hybrid DFT (HSE06) gives tetragonal molybdenum tantalum vanadium germanide (MoTaV2Ge2) (#99) a density of electronic states g(E) within roughly 0.2 eV on either side of the Fermi level of 0.540 states/eV per atom.

DFT-PBEsol gives monoclinic ZnSbAs2 (#8) a density of electronic states g(E) within roughly 0.2 eV on either side of the Fermi level of 0.371 states/eV per atom, a VRH shear modulus G of 27.69 GPa, an E_VRH of 72.79 GPa, a direction-averaged Drude plasma frequency of 5.757 eV, a direction-averaged resistivity scaling figure of merit (ρ0λ) of 14.41 10⁻¹⁶ Ω m² and a polycrystalline Poisson's ratio ν (Hill average) of 0.314.

rMS-RPBEl predicts that trigonal niobium tungsten carbide (Nb5WC3) (#156) (remark: doubtful) has a density of electronic states g(E) within roughly 0.2 eV on either side of the Fermi level of 0.375 states/eV per atom.

DFT (r2SCAN) predicts that tetragonal TaZr2 intermetallic (#139) has a density of electronic states g(E) within roughly 0.2 eV on either side of the Fermi level of 1.392 states/eV per atom, a direction-averaged Drude plasma frequency of 4.925 eV, a basal-plane Drude plasma energy ħω_p of 4.955 eV, a c-axis unscreened plasma energy of 4.864 eV, a direction-averaged resistivity scaling figure of merit (ρ0λ) of 8.278 10⁻¹⁶ Ω m² and a ρλ perpendicular to the c-axis of 8.451 10⁻¹⁶ Ω m².

r2SCAN+rVV10 gives orthorhombic Cd2MgSe2Te (#71) a density of electronic states g(E) within roughly 0.2 eV on either side of the Fermi level of 0.064 states/eV per atom.

DFT-PBEsol gives trigonal B3N2As (#156) (at 4 GPa) a density of electronic states g(E) within roughly 0.2 eV on either side of the Fermi level of 0.106 states/eV per atom, a direction-averaged Drude plasma frequency of 4.744 eV, a basal-plane Drude plasma energy ħω_p of 5.122 eV, a c-axis unscreened plasma energy of 3.879 eV, a direction-averaged resistivity scaling figure of merit (ρ0λ) of 18.18 10⁻¹⁶ Ω m² and a ρλ perpendicular to the c-axis of 16.17 10⁻¹⁶ Ω m².

DFT-PBEsol predicts that KRhF6 (R-3) (at 15 GPa) has a density of electronic states g(E) within roughly 0.2 eV on either side of the Fermi level of 0.646 states/eV per atom, a spin polarization near the Fermi level of -99.14 % and a maximum local spin moment of 0.977 μ_B.

r2SCAN+rVV10 gives tetragonal ScNbMoGa intermetallic (#99) a density of electronic states g(E) within roughly 0.2 eV on either side of the Fermi level of 0.662 states/eV per atom and a Fermi-surface average of vF of 3.317 10⁵ m/s.

DFT (LDA) predicts that tetragonal Ti2Mo2Ru intermetallic (#139) has a density of electronic states g(E) within roughly 0.2 eV on either side of the Fermi level of 0.495 states/eV per atom.

mBEEF gives SnSe (P3m1) (on the lattice of SnS) a density of electronic states g(E) within roughly 0.2 eV on either side of the Fermi level of 0.093 states/eV per atom.

WC gives tetragonal LaPdGa5 intermetallic (#123) (remark: doubtful) a density of electronic states g(E) within roughly 0.2 eV on either side of the Fermi level of 0.444 states/eV per atom.

hybrid DFT (HSE06) predicts that tetragonal yttrium scandium indium oxide (Y2ScInO) (#123) has a density of electronic states g(E) within roughly 0.2 eV on either side of the Fermi level of 0.600 states/eV per atom.

DFT (LDA) predicts that tetragonal strontium platinum zinc nitride (Sr2PtZnN) (#123) has a density of electronic states g(E) within roughly 0.2 eV on either side of the Fermi level of 0.601 states/eV per atom.

DFT (r2SCAN) predicts that tetragonal Mg3Au2Zn intermetallic (#123) has a density of electronic states g(E) within roughly 0.2 eV on either side of the Fermi level of 0.262 states/eV per atom, a direction-averaged Drude plasma frequency of 7.858 eV, a basal-plane Drude plasma energy ħω_p of 8.140 eV, a c-axis unscreened plasma energy of 7.261 eV, a direction-averaged resistivity scaling figure of merit (ρ0λ) of 10.22 10⁻¹⁶ Ω m² and a ρλ perpendicular to the c-axis of 9.733 10⁻¹⁶ Ω m².

DFT (r2SCAN) gives monoclinic molybdenum diarsenide (#12) (+4.5% shear strain between [001] and [010]) a density of electronic states g(E) within roughly 0.2 eV on either side of the Fermi level of 0.318 states/eV per atom, a ΔE vs. the undeformed cell of 8.035 meV atom⁻¹ and a shear stress component of 3.373 GPa.

SOGGA predicts that trigonal Sc2AuGa3 intermetallic (#156) has a density of electronic states g(E) within roughly 0.2 eV on either side of the Fermi level of 0.304 states/eV per atom.